Simulation summary

[transition-state theory on r2SCAN+rVV10 (no better than guessing on published processes)] bare W(110) vs. a-SiO2 (4.1 OH/nm²), initial uptake of methoxo(methyl)bis(methylcyclopentadienyl)hafnium after the inhibitor acetylacetone (enol) (100 Pa; a full layer wherever it stays), precursor at 10 Pa (remark: this method missed its lab check on sticking probabilities; first steps on ideal surfaces, not a film's selectivity; one patch of a glass that a learned potential made; the reference surface relaxed to a lower form; the slab has a lower form; this approach missed its lab check on selectivity; uptake on W(110) may be too high): decadic logarithm of the uptake rate ratio r(W(110))/r(SiO2) at 150 °C = -17.7, decadic logarithm of the uptake rate ratio r(W(110))/r(SiO2) at 250 °C = -15.2, decadic logarithm of the uptake rate ratio r(W(110))/r(SiO2) at 350 °C = -12.8